DFT results

We ran r2SCAN on a Zn atom (bonded to 4 O; 3.11 Å from the defect) at an O vacancy (charge +2; the missing O was bonded to 1 In, 1 Ga and 1 Zn; nearest metals Zn at 2.0 Å, In at 2.3 Å, Ga at 2.5 Å, Zn at 3.1 Å and In at 3.3 Å) in amorphous InGaZnO4 (cooled at 270 K/ps) (remark: such values missed their lab check; a learned potential made the glass) and found that its ⁶⁷Zn C_Q is 19.3 MHz and its η$_{Q}$ is 0.55.